Formula, System, Functional, Remark, Smallest bond length d(Ni–Si) [angstrom], Longest Ni-Si bond distance [angstrom], Ni–N(ads) bond length [angstrom]
"bare NiSi(010), in the setting Pnma, whose b is the shortest axis", "surface Ni atom (bonded to 4 Si, and to N of the adsorbate; 0.7 Å above the adsorbate-free surface's top heavy atom) beside intact adsorbed Ta(NtBu)(NEt2)3, coverage 0.44 per nm²", r²SCAN+rVV10, "the thin slab distorts; the surface is metastable, as it has a lower form", 2.28, 2.42, 2.10